{"compound": "VTiGe4", "space_group": "C2/m, no. 12", "method": "HSE06", "density of states within about 0.2 eV of the Fermi level [states/eV per atom]": 0.389}
{"compound": "SrCa2Te3", "space_group": "P-3m1", "method": "MACE-MPA-0+D3(BJ) (machine-learned potential)", "lowest optical phonon at the zone centre (negative if imaginary) [cm⁻¹]": 69.14}
{"compound": "KAsF6", "space_group": "R-3", "system": "-1.5% uniaxial strain along [0001]", "method": "DD-PBE0", "calculated band gap [eV]": 12.4}
{"compound": "BaPt2Al2", "space_group": "I4/mmm, no. 139", "method": "HSE12", "calculated band gap [eV]": 0.0}
{"compound": "Hf5In", "space_group": "P-62m, no. 189", "method": "PET-OMat-S (machine-learned potential)", "remark": "without LO-TO splitting", "highest zone-center phonon frequency [cm-1]": 149}
{"compound": "SrPbO3", "space_group": "I4/mcm", "method": "AM05", "remark": "doubtful: the gap is so narrow that the bands may be inverted", "hole mass (harmonic mean over directions) [m_e]": 1.014}
{"compound": "SbGa3N3As", "space_group": "P3m1", "method": "WC", "density of states within about 0.2 eV of the Fermi level [states/eV per atom]": 0.247}
{"compound": "CdGeN2", "space_group": "I-42d, no. 122", "system": "+1.6% (001) biaxial strain, out-of-plane dimension fixed", "method": "PET-OMat-S (machine-learned potential)", "energy relative to the unstrained cell [meV/atom]": 6.624, "mean in-plane stress, positive in tension [GPa]": 4.731}